ordered InGaGeTe1.5Se1.5 (space group #38)
functional: BEEF-vdW
N(E) within ~0.4 eV of EF: 0.367 states/eV per atom

TiMoSi2 (space group Pmn21)
functional: DFT (PBEsol)
atomic volume: 14.2 A^3/atom

CoAgTe4 (space group #10)
functional: HSE06 hybrid DFT
N(E) within ~0.2 eV of EF: 0.277 states/eV per atom
shear modulus (VRH average): 25.94 GPa
Hill Young's modulus EH: 62.40 GPa
isotropic Poisson ratio (VRH): 0.203
polycrystalline longitudinal elastic wave velocity vl: 3.095 km/s
polycrystalline shear wave velocity: 1.890 km/s

wurtzite gallium phosphide, -1.5% (11-20) biaxial strain
functional: DFT-LDA
elastic strain energy: 5.538 meV atom⁻¹
average in-plane normal stress (+ tensile, − compressive): -2.947 GPa